Pb on Mo(100) in pseudomorphic registry by rev-vdW-DF2 (remark: the same calculation in r2SCAN+rVV10 missed its lab check on wetting) => ΔE$_{f}$ (ML 1) per atom vs. unstrained bulk metal, negative for wetting -1.09 eV, ΔE$_{f}$ (ML 2) per atom vs. unstrained bulk metal 0.07 eV, γ(1 ML/substrate) − γ(bare substrate), with μ$_{metal}$ = E$_{bulk}$ -1.77 J/m2, energy cost per atom of placing the first monolayer in the second layer, with the substrate's top layer above it 3.49 eV
pseudomorphic Cu on Au(111) by RPBE (remark: the same calculation in r2SCAN+rVV10 missed its lab check on wetting) => ΔE$_{f}$ (ML 1) per atom vs. unstrained bulk metal, negative for wetting 0.42 eV, ΔE$_{f}$ (ML 2) per atom vs. unstrained bulk metal 0.13 eV, ΔE$_{f}$ (ML 3) per atom vs. unstrained bulk metal 0.19 eV, γ(1 ML/substrate) − γ(bare substrate), with μ$_{metal}$ = E$_{bulk}$ 0.88 J/m2, binding energy per atom of the first monolayer relative to free atoms (positive = bound) 2.62 eV, energy cost per atom of placing the first monolayer in the second layer, with the substrate's top layer above it -0.49 eV
Ir on Rh(100) in pseudomorphic registry by rev-vdW-DF2 (remark: the same calculation in r2SCAN+rVV10 missed its lab check on wetting) => ΔE$_{f}$ (ML 1) per atom vs. unstrained bulk metal, negative for wetting 0.21 eV, ΔE$_{f}$ (ML 2) per atom vs. unstrained bulk metal -0.01 eV, ΔE$_{f}$ (ML 3) per atom vs. unstrained bulk metal 0.02 eV, γ(1 ML/substrate) − γ(bare substrate), with μ$_{metal}$ = E$_{bulk}$ 0.46 J/m2, binding energy per atom of the first monolayer relative to free atoms (positive = bound) 7.50 eV, energy cost per atom of placing the first monolayer in the second layer, with the substrate's top layer above it -0.28 eV
pseudomorphic Ti on TiN(111), with a full layer of O in the places of the next N by r²SCAN+rVV10 (remark: this method missed its lab check on wetting; an idealized termination) => ΔE$_{f}$ (ML 1) per atom vs. unstrained bulk metal, negative for wetting 0.43 eV, ΔE$_{f}$ (ML 2) per atom vs. unstrained bulk metal -0.52 eV, ΔE$_{f}$ (ML 3) per atom vs. unstrained bulk metal 0.12 eV, γ(1 ML/substrate) − γ(bare substrate), with μ$_{metal}$ = E$_{bulk}$ 0.89 J/m2, binding energy per atom of the first monolayer relative to free atoms (positive = bound) 4.45 eV
Co on Al(110) in pseudomorphic registry by rev-vdW-DF2 (remark: the same calculation in r2SCAN+rVV10 missed its lab check on wetting; includes a change of the substrate itself; a form with a torn or sheared substrate is lower) => ΔE$_{f}$ (ML 1) per atom vs. unstrained bulk metal, negative for wetting 0.00 eV, ΔE$_{f}$ (ML 2) per atom vs. unstrained bulk metal 1.00 eV, γ(1 ML/substrate) − γ(bare substrate), with μ$_{metal}$ = E$_{bulk}$ 0.00 J/m2, binding energy per atom of the first monolayer relative to free atoms (positive = bound) 5.17 eV, energy cost per atom of placing the first monolayer in the second layer, with the substrate's top layer above it -0.80 eV
pseudomorphic V on monolayer WS2 by r²SCAN+rVV10 (remark: this method missed its lab check on wetting) => ΔE$_{f}$ (ML 1) per atom vs. unstrained bulk metal, negative for wetting 1.78 eV, ΔE$_{f}$ (ML 2) per atom vs. unstrained bulk metal 0.03 eV, ΔE$_{f}$ (ML 3) per atom vs. unstrained bulk metal 0.45 eV, γ(1 ML/substrate) − γ(bare substrate), with μ$_{metal}$ = E$_{bulk}$ 3.28 J/m2, binding energy per atom of the first monolayer relative to free atoms (positive = bound) 3.13 eV
Ti on Nb(110) in pseudomorphic registry by RPBE (remark: the same calculation in r2SCAN+rVV10 missed its lab check on wetting) => ΔE$_{f}$ (ML 1) per atom vs. unstrained bulk metal, negative for wetting -0.08 eV, ΔE$_{f}$ (ML 2) per atom vs. unstrained bulk metal 0.02 eV, ΔE$_{f}$ (ML 3) per atom vs. unstrained bulk metal 0.07 eV, γ(1 ML/substrate) − γ(bare substrate), with μ$_{metal}$ = E$_{bulk}$ -0.16 J/m2, binding energy per atom of the first monolayer relative to free atoms (positive = bound) 4.89 eV, energy cost per atom of placing the first monolayer in the second layer, with the substrate's top layer above it 0.17 eV
Ru on Os(0001) in pseudomorphic registry by r²SCAN+rVV10 (remark: this method missed its lab check on wetting) => ΔE$_{f}$ (ML 1) per atom vs. unstrained bulk metal, negative for wetting -0.17 eV, ΔE$_{f}$ (ML 2) per atom vs. unstrained bulk metal 0.03 eV, ΔE$_{f}$ (ML 3) per atom vs. unstrained bulk metal -0.02 eV, γ(1 ML/substrate) − γ(bare substrate), with μ$_{metal}$ = E$_{bulk}$ -0.41 J/m2, binding energy per atom of the first monolayer relative to free atoms (positive = bound) 6.84 eV, energy cost per atom of placing the first monolayer in the second layer, with the substrate's top layer above it 0.17 eV